| Formula | Space group | Functional | Remark | Mixing enthalpy with respect to Cmmm TiSiO4 and Cmmm HfSiO4 [meV atom⁻¹] |
|---|---|---|---|---|
| HfTiSi2O8 | Immm | HSE03 | doubtful: it includes the strain energy of another functional's geometry | 8.122 |